Simulation summary

At the DFT (r2SCAN) level, Ir2RhTh3P3 (space group P-3m1) shows a D_calc of 11.85 g/cm3, an E_hull (compound itself excluded from the hull) of 7 meV atom⁻¹, a cohesive energy E_c of 6.71 eV per atom and a total density of states (TDOS) at E_F of 0.41 per eV per atom. At the r2SCAN+rVV10 level, Cu3CaO4 (space group Cmmm) shows a D_calc of 5.19 g/cm3, an E_hull (compound itself excluded from the hull) of 80 meV atom⁻¹ and a cohesive energy E_c of 4.62 eV per atom. As measured, MgB2 (P6/mmm) has a density of 2.6 g/cm³ and a cohesive energy of 323.3 kcal/mol (derived from the formation enthalpy). At the DFT (PBE) level, hexagonal MgB2 shows a D_calc of 2.64 g/cm3, a cohesive energy E_c of 4.80 eV per atom and a total density of states (TDOS) at E_F of 0.23 per eV per atom. At the DFT (r2SCAN) level, Pd2LaKO4 (space group P4/mmm) shows a D_calc of 6.42 g/cm3, an E_hull (compound itself excluded from the hull) of 55 meV atom⁻¹ and a cohesive energy E_c of 4.79 eV per atom. At the r2SCAN+rVV10 level, Bi4In2CdK2 (space group Cmce) shows a D_calc of 7.35 g/cm3, a cohesive energy E_c of 2.35 eV per atom and a total density of states (TDOS) at E_F of 0.288 per eV per atom. According to DFT (r2SCAN), Ti(HF2)F2 (space group C2/m) has a D_calc of 2.60 g/cm3, an E_hull (compound itself excluded from the hull) of 68 meV atom⁻¹ and a cohesive energy E_c of 4.71 eV per atom. At the DFT (r2SCAN) level, ZnRbSb (space group P213) shows a D_calc of 4.52 g/cm3, an E_hull (compound itself excluded from the hull) of 103 meV atom⁻¹ and a cohesive energy E_c of 2.00 eV per atom. According to DFT (PBE), BaB2S4 (space group Cc) has a D_calc of 3.07 g/cm3, an E_hull (compound itself excluded from the hull) of -34 meV atom⁻¹ and a cohesive energy E_c of 4.80 eV per atom. According to DFT (r2SCAN), Rh3Si2 (space group P-3m1) has a D_calc of 8.79 g/cm3, an E_hull (compound itself excluded from the hull) of -69 meV atom⁻¹, a cohesive energy E_c of 5.99 eV per atom and a total density of states (TDOS) at E_F of 0.23 per eV per atom. According to DFT (PBE), B19 IrW (space group Pmma) has a D_calc of 20.62 g/cm3, an E_hull (compound itself excluded from the hull) of -68 meV atom⁻¹, a cohesive energy E_c of 8.17 eV per atom and a total density of states (TDOS) at E_F of 0.62 per eV per atom. Experiment gives Eu2SiO4 (monoclinic, P21/c) a density of 6.67 g/cm³ (single crystal, 293 K). According to r2SCAN+rVV10, Eu2SiO4 (space group C2221) has a D_calc of 6.62 g/cm3, an E_hull (compound itself excluded from the hull) of 65 meV atom⁻¹ and a cohesive energy E_c of 6.23 eV per atom. According to r2SCAN+rVV10, RbCsO (space group C2/m) has a D_calc of 4.35 g/cm3 and a cohesive energy E_c of 2.62 eV per atom. At the DFT (r2SCAN) level, Y2Li3P3 (space group R-3m) shows a D_calc of 3.40 g/cm3, an E_hull (compound itself excluded from the hull) of 1 meV atom⁻¹ and a cohesive energy E_c of 4.23 eV per atom. According to DFT (PBE), Be4AlPS4 (space group P21) has a D_calc of 2.34 g/cm3, an E_hull (compound itself excluded from the hull) of 57 meV atom⁻¹ and a cohesive energy E_c of 4.33 eV per atom. At the DFT (PBE) level, YCuZnP2 (space group P3m1) shows a D_calc of 5.18 g/cm3, an E_hull (compound itself excluded from the hull) of -29 meV atom⁻¹, a cohesive energy E_c of 3.96 eV per atom and a total density of states (TDOS) at E_F of 0.01 per eV per atom. According to DFT (PBEsol), BaSrZr2O3N2 (space group P4/nmm) has a D_calc of 5.70 g/cm3.